Simulation summary

Task: estimate the DD-RSH-CAM result for a Cl_{i} center in 2H-MoTe2.
Answer: distance from the Cl atom to its nearest neighbour, Te (charge +1) 2.31 Å and distance from the Cl atom to its nearest neighbour, Te (charge -1) 2.90 Å

Task: estimate the DD-RSH-CAM result for a Cl_{i} center in Te-I.
Answer: distance from the Cl atom to its nearest neighbour, Te (charge +1) 2.56 Å and distance from the Cl atom to its nearest neighbour, Te (charge -1) 2.88 Å